DFT results

LAK gives Mo₂NbN₃ (P6̄) (in the unit cell of Ta₂NbN₃) a density of states N(E) averaged over approximately E_F ± 0.2 eV of 0.820 states/eV per atom.
r²SCAN gives NbMoSSe₃ (P3m1) a density of states N(E) averaged over approximately E_F ± 0.2 eV of 0.457 states/eV per atom.
r²SCAN predicts that ordered Sr₀.₅Ca₀.₅ (Pm3̄m) has a density of states N(E) averaged over approximately E_F ± 0.2 eV of 1.628 states/eV per atom, a mean Fermi velocity ⟨v_F⟩ of 3.069 10⁵ m/s and a ΔE (vs. Pmma phase) of 12.18 meV/atom.
PBE predicts that ordered HfVSi₁.₅Ge₀.₅ (Pm) ((001) in-plane biaxial strain of +1.6%) has a density of states N(E) averaged over approximately E_F ± 0.2 eV of 0.611 states/eV per atom, a strain energy of 5.781 meV/atom and an average in-plane normal stress (+ tensile, − compressive) of 3.524 GPa.
LDA predicts that C49 TiSi₂ (uniaxially strained by -0.75% along [010]) has a density of states N(E) averaged over approximately E_F ± 0.2 eV of 0.259 states/eV per atom.
WC gives Ge2Ga2S5 (P-3m1) a density of states N(E) averaged over approximately E_F ± 0.2 eV of 0.102 states/eV per atom.
PBE+rVV10L predicts that epsilon-Ni₃N ((0001) in-plane biaxial strain of -1%) has a density of states N(E) averaged over approximately E_F ± 0.2 eV of 0.596 states/eV per atom, a strain energy of 1.721 meV/atom and an average in-plane normal stress (+ tensile, − compressive) of -2.799 GPa.
PBE predicts that NbTa₂O₆ (P3̄m1) ((0001) in-plane biaxial strain of -1.2%) has a density of states N(E) averaged over approximately E_F ± 0.2 eV of 0.710 states/eV per atom and an average in-plane normal stress (+ tensile, − compressive) of -3.544 GPa.
RPBE predicts that AgInSn (Cm) ((010) in-plane biaxial strain of -2%) has a density of states N(E) averaged over approximately E_F ± 0.2 eV of 0.414 states/eV per atom.
PBEsol gives ordered Ge₀.₅Sn₀.₅Pb₂C₂ (Imm2) a density of states N(E) averaged over approximately E_F ± 0.2 eV of 0.158 states/eV per atom.
PBE predicts that WRu₂Co (P4/mmm) has a density of states N(E) averaged over approximately E_F ± 0.2 eV of 0.867 states/eV per atom and a mean Fermi velocity ⟨v_F⟩ of 3.919 10⁵ m/s.
LDA predicts that PdB₃P₃ (Amm2) has a density of states N(E) averaged over approximately E_F ± 0.2 eV of 0.150 states/eV per atom.
PW91 predicts that Mn₆Cd₂CN (P4/mmm) has a density of states N(E) averaged over approximately E_F ± 0.2 eV of 0.737 states/eV per atom, a spin polarization ratio near the Fermi energy of -21.86 % and a maximum atom-resolved spin moment of 3.031 μ_B.
LDA gives CrRuCl₆ (R3) a density of states N(E) averaged over approximately E_F ± 0.2 eV of 0.808 states/eV per atom, a spin polarization ratio near the Fermi energy of 92.13 % and a maximum atom-resolved spin moment of 2.551 μ_B.
PBE gives Na₂NCl (P6̄m2) a density of states N(E) averaged over approximately E_F ± 0.2 eV of 0.277 states/eV per atom.
vdW-DF predicts that CsCl-type LaCd (Pm-3m) has a density of states N(E) averaged over approximately E_F ± 0.2 eV of 1.336 states/eV per atom, a mean Fermi velocity ⟨v_F⟩ of 3.158 10⁵ m/s and a G_H of 20.42 GPa.
PBEsol predicts that Ti₃TaSi₄ (Pmmm) (uniaxially strained by -2.4% along [001]) has a density of states N(E) averaged over approximately E_F ± 0.2 eV of 0.598 states/eV per atom, a strain energy of 3.858 meV/atom and a uniaxial stress (tension positive) of -3.549 GPa.
revTPSS gives ZrN (P6₃/mmc) a density of states N(E) averaged over approximately E_F ± 0.2 eV of 0.264 states/eV per atom.
PBE gives MnFePd₃Ni₃ (P4̄m2) ([110] axis strained by +1%, remaining dimensions unchanged) a density of states N(E) averaged over approximately E_F ± 0.2 eV of 0.691 states/eV per atom, a spin polarization ratio near the Fermi energy of -55.39 %, a maximum atom-resolved spin moment of 3.618 μ_B, a strain energy of 1.193 meV/atom and a uniaxial stress (tension positive) of 2.833 GPa.
PBE gives BiFeO3 (Pm-3m) a density of states N(E) averaged over approximately E_F ± 0.2 eV of 0.545 states/eV per atom, a spin polarization ratio near the Fermi energy of -64.64 % and a maximum atom-resolved spin moment of 2.404 μ_B. As measured, BiFeO3 (R3c) has an ordered moment of 3.75 μB (for Fe).
LDA predicts that a free-standing 2D crystal of NbSeTe has a density of states N(E) averaged over approximately E_F ± 0.2 eV of 1.045 states/eV per atom.
PBE predicts that CeZn₅ (P6/mmm) (+2.4% (112̄0) biaxial strain, out-of-plane dimension fixed) (remark: doubtful: the pseudopotential, basis or grid may have caused an error) has a density of states N(E) averaged over approximately E_F ± 0.2 eV of 0.370 states/eV per atom, a spin polarization ratio near the Fermi energy of 7.13 % and a maximum atom-resolved spin moment of 1.021 μ_B.
r²SCAN+rVV10 gives IrAl₃ (Pmm2) a density of states N(E) averaged over approximately E_F ± 0.2 eV of 0.207 states/eV per atom, a mean Fermi velocity ⟨v_F⟩ of 5.039 10⁵ m/s, a G_H of 61.57 GPa, an isotropic Young's modulus in the Voigt–Reuss–Hill (VRH) scheme of 164.6 GPa, a ν_H of 0.336 and a polycrystalline P-wave velocity of 5.601 km/s.
PBEsol gives Fe₂Rh₃In (P3̄m1) ((112̄0) in-plane biaxial strain of -0.5%) a density of states N(E) averaged over approximately E_F ± 0.2 eV of 1.025 states/eV per atom, a spin polarization ratio near the Fermi energy of -79.67 %, a maximum atom-resolved spin moment of 3.141 μ_B, a strain energy of 0.716 meV/atom and an average in-plane normal stress (+ tensile, − compressive) of -1.601 GPa.
PBEsol gives NiAs-type TiS (uniaxially strained by +1.5% along [112̄0]) a density of states N(E) averaged over approximately E_F ± 0.2 eV of 0.556 states/eV per atom, a strain energy of 1.319 meV/atom and a uniaxial stress (tension positive) of 2.433 GPa.
PBEsol predicts that a sheet of NbSe2 (+2.4% uniaxial strain in its plane, at right angles to a shortest lattice vector) has a density of states N(E) averaged over approximately E_F ± 0.2 eV of 0.876 states/eV per atom, a strain energy of 4.296 meV/atom and a 2D uniaxial stress σ (positive in tension) of 1.934 N/m.
WC gives TiCoNi₂Ge₄ (Pm) a density of states N(E) averaged over approximately E_F ± 0.2 eV of 0.661 states/eV per atom.
MS2 gives HfMo₃N₄ (P2/m) a density of states N(E) averaged over approximately E_F ± 0.2 eV of 0.439 states/eV per atom.
PBEsol gives Fe₃CoPtNi (P4mm) ((001) in-plane biaxial strain of -1%) a density of states N(E) averaged over approximately E_F ± 0.2 eV of 0.980 states/eV per atom, a spin polarization ratio near the Fermi energy of -62.14 %, a maximum atom-resolved spin moment of 2.724 μ_B, a strain energy of 1.361 meV/atom and an average in-plane normal stress (+ tensile, − compressive) of -1.564 GPa.
r²SCAN predicts that Hf₂Nb (P3̄m1) has a density of states N(E) averaged over approximately E_F ± 0.2 eV of 0.841 states/eV per atom.
LDA (VWN) gives RuPd₂NiSi₄ (Pm) (uniaxially strained by +2.4% along [100]) a density of states N(E) averaged over approximately E_F ± 0.2 eV of 0.234 states/eV per atom.
RPBE predicts that Zr3N (P6322) has a density of states N(E) averaged over approximately E_F ± 0.2 eV of 0.656 states/eV per atom.